DFT results

r²SCAN predicts that trigonal SrSnTeO6 (P312, #149) has a first moment of the normalized strontium partial phonon density of states of 127 cm^-1, a first moment of the normalized tin partial phonon density of states of 212 cm^-1, a first moment of the normalized tellurium partial phonon density of states of 257 cm^-1 and a first moment of the normalized oxygen partial phonon density of states of 461 cm^-1.
r2SCAN+rVV10 predicts that TaS2 (R-3m) has a first moment of the normalized tantalum partial phonon density of states of 117 cm^-1 and a first moment of the normalized sulfur partial phonon density of states of 293 cm^-1.
r²SCAN gives monoclinic Sr2PtRuO6 (strontium platinum ruthenium oxide) (C2/m, #12) a first moment of the normalized strontium partial phonon density of states of 133 cm^-1, a first moment of the normalized platinum partial phonon density of states of 156 cm^-1, a first moment of the normalized ruthenium partial phonon density of states of 248 cm^-1 and a first moment of the normalized oxygen partial phonon density of states of 419 cm^-1.
r2SCAN+U gives Sr2MnGaO5 (Ima2) a first moment of the normalized strontium partial phonon density of states of 149 cm^-1, a first moment of the normalized manganese partial phonon density of states of 270 cm^-1, a first moment of the normalized gallium partial phonon density of states of 248 cm^-1 and a first moment of the normalized oxygen partial phonon density of states of 400 cm^-1.
r2SCAN+rVV10 predicts that Ga2Te5 (I4/m) has a first moment of the normalized gallium partial phonon density of states of 159 cm^-1 and a first moment of the normalized tellurium partial phonon density of states of 99 cm^-1.
r²SCAN predicts that tetragonal AgCuHgGeS4 (I-4, #82) has a first moment of the normalized silver partial phonon density of states of 71 cm^-1, a first moment of the normalized copper partial phonon density of states of 114 cm^-1, a first moment of the normalized mercury partial phonon density of states of 53 cm^-1, a first moment of the normalized germanium partial phonon density of states of 198 cm^-1 and a first moment of the normalized sulfur partial phonon density of states of 255 cm^-1.
r²SCAN gives CaGeIrO6 (P-31c) a first moment of the normalized calcium partial phonon density of states of 200 cm^-1, a first moment of the normalized germanium partial phonon density of states of 259 cm^-1, a first moment of the normalized iridium partial phonon density of states of 203 cm^-1 and a first moment of the normalized oxygen partial phonon density of states of 472 cm^-1.
r²SCAN predicts that hexagonal RhB (rhodium boride) (P63/mmc, #194) has a first moment of the normalized rhodium partial phonon density of states of 187 cm^-1 and a first moment of the normalized boron partial phonon density of states of 474 cm^-1.
r2SCAN+rVV10 gives orthorhombic Sr3Al2P4 (strontium aluminum phosphide) (Pnnm, #58) a first moment of the normalized strontium partial phonon density of states of 119 cm^-1, a first moment of the normalized aluminum partial phonon density of states of 281 cm^-1 and a first moment of the normalized phosphorus partial phonon density of states of 251 cm^-1.
r²SCAN predicts that CrP2O8 (C2/c) has an average phonon frequency of 515 cm^-1, a TD derived from the average phonon frequency of 989 K, a maximum phonon gap of 157 cm^-1, a vibrational zero-point energy of 95.8 meV/atom and a specific heat cv at 298 K of 0.713 J/(g K).
r2SCAN+rVV10 gives rhombohedral C8H24O12Si8 (R-3, #148) a first moment of the normalized hydrogen partial phonon density of states of 1553 cm^-1, a first moment of the normalized silicon partial phonon density of states of 565 cm^-1, a first moment of the normalized carbon partial phonon density of states of 676 cm^-1 and a first moment of the normalized oxygen partial phonon density of states of 512 cm^-1.
r2SCAN+U gives monoclinic Ca3ZnCoO6 (calcium zinc cobalt oxide) (C2/c, #15) a first moment of the normalized calcium partial phonon density of states of 225 cm^-1, a first moment of the normalized zinc partial phonon density of states of 167 cm^-1, a first moment of the normalized cobalt partial phonon density of states of 358 cm^-1 and a first moment of the normalized oxygen partial phonon density of states of 403 cm^-1.
r2SCAN+rVV10 gives chalcopyrite ZnSiSb2 a first moment of the normalized zinc partial phonon density of states of 148 cm^-1, a first moment of the normalized silicon partial phonon density of states of 309 cm^-1 and a first moment of the normalized antimony partial phonon density of states of 127 cm^-1.
r2SCAN+rVV10 predicts that SrCaAgBi (F-43m) has a first moment of the normalized strontium partial phonon density of states of 105 cm^-1, a first moment of the normalized calcium partial phonon density of states of 135 cm^-1, a first moment of the normalized silver partial phonon density of states of 52 cm^-1 and a first moment of the normalized bismuth partial phonon density of states of 66 cm^-1.
r²SCAN gives tetragonal Ca2SiB2O7 (P-421m, #113) a first moment of the normalized calcium partial phonon density of states of 239 cm^-1, a first moment of the normalized silicon partial phonon density of states of 583 cm^-1, a first moment of the normalized boron partial phonon density of states of 785 cm^-1 and a first moment of the normalized oxygen partial phonon density of states of 533 cm^-1.
r²SCAN predicts that tetragonal Hf2ON2 (I4/mmm, #139) has a first moment of the normalized hafnium partial phonon density of states of 176 cm^-1, a first moment of the normalized oxygen partial phonon density of states of 387 cm^-1 and a first moment of the normalized nitrogen partial phonon density of states of 551 cm^-1.
r2SCAN+U predicts that triclinic GeV2O6 (P-1, #2) has a first moment of the normalized germanium partial phonon density of states of 268 cm^-1, a first moment of the normalized vanadium partial phonon density of states of 307 cm^-1 and a first moment of the normalized oxygen partial phonon density of states of 482 cm^-1.
r²SCAN gives cubic Mg3Ni20P6 (magnesium nickel phosphide) (Fm-3m, #225) a first moment of the normalized magnesium partial phonon density of states of 238 cm^-1, a first moment of the normalized nickel partial phonon density of states of 193 cm^-1 and a first moment of the normalized phosphorus partial phonon density of states of 374 cm^-1.
r²SCAN predicts that tetragonal CsPO2N2H4 (P43212, #96) has a first moment of the normalized cesium partial phonon density of states of 62 cm^-1, a first moment of the normalized phosphorus partial phonon density of states of 597 cm^-1, a first moment of the normalized oxygen partial phonon density of states of 463 cm^-1, a first moment of the normalized nitrogen partial phonon density of states of 588 cm^-1 and a first moment of the normalized hydrogen partial phonon density of states of 1714 cm^-1.
r2SCAN+U+rVV10 gives orthorhombic TlMo2O2Cl7 (Pmmn, #59) a first moment of the normalized thallium partial phonon density of states of 34 cm^-1, a first moment of the normalized molybdenum partial phonon density of states of 213 cm^-1, a first moment of the normalized oxygen partial phonon density of states of 432 cm^-1 and a first moment of the normalized chlorine partial phonon density of states of 183 cm^-1.
r2SCAN+rVV10 predicts that K2YbMgBi2 (P-4m2) has an average phonon frequency of 98 cm^-1, a TD derived from the average phonon frequency of 189 K, a maximum phonon gap of 33 cm^-1, a vibrational zero-point energy of 18.3 meV/atom and a specific heat cv at 298 K of 0.211 J/(g K).
r²SCAN gives spinel MgAl2S4 a first moment of the normalized magnesium partial phonon density of states of 275 cm^-1, a first moment of the normalized aluminum partial phonon density of states of 276 cm^-1 and a first moment of the normalized sulfur partial phonon density of states of 265 cm^-1.
r²SCAN predicts that tetragonal intermetallic Zr5Ni4Al (P4/m, #83) has a first moment of the normalized zirconium partial phonon density of states of 147 cm^-1, a first moment of the normalized nickel partial phonon density of states of 156 cm^-1 and a first moment of the normalized aluminum partial phonon density of states of 260 cm^-1.
r²SCAN predicts that V4AlC3 MAX phase has a first moment of the normalized vanadium partial phonon density of states of 293 cm^-1, a first moment of the normalized aluminum partial phonon density of states of 267 cm^-1 and a first moment of the normalized carbon partial phonon density of states of 641 cm^-1.